Simulation summary

- beryllium selenide (BeSe) (space group F-43m), under (111)[1-10] shear, all other stress components relaxed: r2SCAN (remark: this method missed its lab check) ideal shear strength (first maximum of the true stress) 10.5 GPa, normalized ideal shear strength τ_max/G 0.223
- HfO2 (space group Pca21), polar orthorhombic structure, axes b < c < a, in shear on (001) along [010], other stresses relaxed: PBEsol (remark: the same calculation in r2SCAN missed its lab check; the crystal gives way abruptly) ideal shear strength (first maximum of the true stress) 8.97 GPa
- germanium (Ge) (space group Fd-3m), ordered alloy formed by replacing 1 out of every 16 Ge atoms with Be, electrically neutral F-43m cell of Ge15Be, shear loading along [11-2] on (111), fully relaxed apart from the imposed shear: r2SCAN (remark: not checked against measurements; earlier instabilities weren't tested) ideal shear strength (first maximum of the true stress) 6.38 GPa, γ_eng at τ_peak 35 %, relative change in theoretical shear strength compared with the undoped material 3.0 %
- indium mononitride (InN) (space group P6_3mc), B4 structure, fully relaxed (pure) shear in the (10-10)[-12-10] system: HSE06 on r²SCAN geometries (remark: the same calculation in r2SCAN missed its lab check) theoretical strength in shear τth (estimated at the strain of the r²SCAN stress peak) 9.97 GPa
- metallic silver (Ag) (space group Fm-3m), under (001)[110] shear, all other stress components relaxed: RPBE (remark: the same calculation in r2SCAN missed its lab check; in r2SCAN an instability sets in before the peak) ideal shear strength (first maximum of the true stress) 3.76 GPa
- hafnium(IV) sulfide (HfS2) (space group P-3m1), 1T phase, slip plane (0001), shear direction [1-100], remaining stresses relaxed to zero: optB88-vdW (remark: the same calculation in r2SCAN+rVV10 missed its lab check; the indices depend on the axes' setting, which may be turned 180° about c from the usual one) ideal shear strength (first maximum of the true stress) 0.44 GPa
- aluminum monophosphide (AlP) (space group F-43m), under (111)[-1-12] shear, all other stress components relaxed: r2SCAN (remark: this method missed its lab check; in r2SCAN an instability sets in before the peak) ideal shear strength (first maximum of the true stress) 15.5 GPa, normalized ideal shear strength τ_max/G 0.370
- indium monophosphide (InP) (space group F-43m), ordered alloy formed by replacing 1 out of every 8 P atoms with N, electrically neutral F-43m cell of In8P7N, shear loading along [11-2] on (111), fully relaxed apart from the imposed shear: r2SCAN (remark: not checked against measurements; earlier instabilities weren't tested) ideal shear strength (first maximum of the true stress) 4.27 GPa, γ_eng at τ_peak 31.5 %, relative change in theoretical shear strength compared with the undoped material -10.2 %
- W (space group Pm-3n), A15 structure, in shear on (001) along [010], other stresses relaxed: RPBE (remark: the same calculation in r2SCAN missed its lab check) ideal shear strength (first maximum of the true stress) 21.3 GPa
- InAs (space group F-43m), in shear on (110) along [001], other stresses relaxed: RPBE (remark: the same calculation in r2SCAN missed its lab check) ideal shear strength (first maximum of the true stress) 7.35 GPa
- disilicon dinitride oxide (Si2N2O) (space group Cmc2_1), Si2N2O-type (a > b > c), shear in the [001] direction on the (100) plane, remaining stresses relaxed to zero: RPBE (remark: the same calculation in r2SCAN missed its lab check) ideal shear strength (first maximum of the true stress) 17.7 GPa
- MoS2 (space group P63/mmc), 2H polytype, in shear on (10-10) along [-12-10], other stresses relaxed: r²SCAN+rVV10 (remark: this method missed its lab check; in r2SCAN+rVV10 an instability sets in before the peak) ideal shear strength (first maximum of the true stress) 11.3 GPa, normalized ideal shear strength τ_max/G 0.132
- scandium trialuminide (Al3Sc) (space group Pm-3m), L1₂, (001) plane, [110] shear direction, other stresses zero: r2SCAN (remark: this method missed its lab check; in r2SCAN an instability sets in before the peak) ideal shear strength (first maximum of the true stress) 12.9 GPa, normalized ideal shear strength τ_max/G 0.148